Calculated properties

Compound  System  Method  Remark  Result
aqueous-phase silicon–nitrogen bond hydrolysis assisted by H3PO4 in silicon nitride modeled as the Si(NH2)3-N(SiH3)2 cluster  microsolvated by 3 extra waters, 1 mol/L etchant, associative route  LC-ωPBE-D3(BJ)/SMD//B3LYP-D4  this method missed its lab check  free energy ΔG at 25 °C of transition state 4 (formation of the Si-O bond) relative to the free reactants -17.2 kJ/mol; ΔG(INT4) vs. separated reactants (adduct, 25 °C) -56.6 kJ/mol; G(fifth intermediate, adduct) − G(separated reactants) at 25 °C -92.7 kJ/mol; G(TS6) − G(separated reactants), H transfer, 25 °C -58.4 kJ/mol; INT6 adduct free energy at 25 °C referenced to infinitely separated reactants -63.6 kJ/mol; free energy of the seventh TS referenced to infinitely separated reactants (Si–N breaks) at 25 °C -29.8 kJ/mol
the aqueous cleavage of the Si-N bond of Si(NH2)2(OH)-NHSiH3 (a cluster model of silicon nitride) by H3PO4  4 further explicit waters, etchant at 1 mol/L, associative path  ωB97M-V/C-PCM//B3LYP-D4  this method missed its lab check; in ωB97M-V/SMD it lies below a neighboring minimum, so is no barrier from that side  Gibbs free energy of the fourth transition state (H transfer) relative to the separated reactants at 25 °C -31.3 kJ/mol
splitting of Zr(OH)2F-OZr(OH)3 (ZrO2 model cluster) at the Zr–O bond by H2O2 (its O–O bond remaining unbroken) under aqueous conditions  with 3 extra explicit water molecules and 1 M etchant, route where the new group first attaches to the metal  PBE0-D3(BJ)/SMD//B3LYP-D4  this method missed its lab check; includes the metal's uptake of water; the metal may hold too few waters; forms with a further bridge, which can be much lower, were left out  G(TS4) − G(separated reactants) at 25 °C (TS4 involving 2 H transfers) -49.1 kJ/mol; Gibbs energy of I4 with respect to the separated reactants at 25 °C, intact-bond species with a new non-water group on the metal -86.4 kJ/mol; free-energy difference at 25 °C (fifth transition state, with Zr–O cleavage, minus separated reactants) -39.9 kJ/mol; ΔG(separated reactants → product complex) at 25 °C -62.6 kJ/mol
aqueous Si-O scission with HF2⁻ as the etching species (Si(OSiH3)F2-OSiH3 cluster for SiO2)  microsolvated by 2 extra waters, 1 mol/L etchant, associative route  r2SCAN-D4/SMD//B3LYP-D4  this method missed its lab check  ΔG(isolated reactants → Si–O cleavage TS4) at 25 °C 1.9 kJ/mol; ΔG(separated reactants → product complex) at 25 °C -12.6 kJ/mol